Calculated properties

We ran PBEsol on a (001) film of Ni2PtF8 (about 8 Å thick (on the ordered crystal's own axes)) (remark: not the ground state) and found that its magnetic moment is 0.4 μB/atom.

When a film, in (10-10) orientation, of Mg5Cu (~9 Å thick ({11-20} of the parent hexagonal lattice), outermost Mg replaced by Zn) is calculated with TM, the work function is 4.1 eV.

We ran r²SCAN on the BaPtZnIn (11-20) surface (space group R3m) (6.7 Å thick) and found that its work function is 2.8 eV.

We ran PBEsol on the point defect Cu_i^{0} in 4H-GeC (32-atom supercell, Ge-rich conditions) and found that its formation energy is 5.4 eV.